Crystal	Symmetry	System	Functional	Remark	WF [eV]
niobium tetrafluoride	I4/mmm	2D sheet, 2 ML	r2SCAN+rVV10	-	5.2
(110) MoW<sub>2</sub>Nb surface	Fm-3m	11.2 Å thick	SOGGA	-	4.6
(110) Rh<sub>2</sub>MgSi surface	Fm-3m	8.4 Å thick	r2SCAN+D3(BJ)	-	4.4
NiMoB<sub>2</sub>	-	(001) surface slab, ~13 Å thick, indexed on the ordered crystal's axes, outermost Ni replaced by Ir	vdW-DF	-	4.2
(010) Pt<sub>2</sub>TiZrSi<sub>2</sub> surface	Pmc2<sub>1</sub>	22.3 Å thick	r²SCAN	-	3.8
(010) Hf<sub>3</sub>Sc<sub>2</sub>YN<sub>6</sub> surface	C2/m	4.8 Å thick	HSE	-	2.8
(110) Ni<sub>2</sub>Ta<sub>3</sub> surface	I4/mmm	8.9 Å thick	r²SCAN	-	4.7
TiAl12	Im-3	(001) surface, 3.8 Å film	GGA-PBEsol	-	4.2
ZnMgSr<sub>2</sub>	-	(110) surface slab, t ≈ 8 Å, outermost Mg atoms replaced with Ga	GGA-PBEsol	-	2.9
(111) Ir<sub>6</sub>Zr<sub>2</sub>B surface	Fm-3m	9.3 Å thick	r2SCAN+SOC	-	5.2
LaPtAlSi2	I4mm	(100) surface, 6.5 Å film	r2SCAN+SOC	-	3.9
(010) AlZnTi<sub>3</sub> surface	Cmcm	10.3 Å thick	HSE12	-	4.1
(10-10) GaIn<sub>2</sub>Mg<sub>6</sub> surface	P-62m	20.8 Å thick	HSEsol+SOC	-	4.0
(001) SnScY surface	P4/nmm	8.1 Å thick	GGA-PBEsol	-	3.1
(001) Ta<sub>3</sub>Sc<sub>2</sub>C<sub>4</sub> surface	C2/m	20.6 Å thick	r²SCAN	-	2.6
(110) AuPd<sub>2</sub>Fe surface	P4/mmm	7.8 Å thick	GGA-PBEsol	-	5.0
VTa<sub>2</sub>C<sub>2</sub>	-	(11-20) surface slab, slab thickness of about 9 Å, surface indexed in the ordered cell	HSE	-	3.4
(10-10) NiPt<sub>5</sub> surface	P-62m	16.3 Å thick	r²SCAN	doubtful	5.2
(010) Y<sub>6</sub>As<sub>5</sub>Bi surface	C2/m	12.4 Å thick	optB88-vdW	-	3.9
ScZr4N5	I4/m	(110) surface, 20.3 Å film	HSE	-	2.1
(11-20) PdSrSb surface	P6<sub>3</sub>/mmc	6.7 Å thick	HSE	-	3.7
(100) Zn<sub>2</sub>Pt<sub>2</sub>Ba surface	I4/mmm	10.8 Å thick	HSE12s	-	3.3
(110) GaPdLa<sub>2</sub> surface	P4/mmm	5.1 Å thick	r²SCAN	-	2.6
(100) Zr<sub>3</sub>MgN<sub>4</sub> surface	I4/mmm	11.3 Å thick	r²SCAN	-	2.1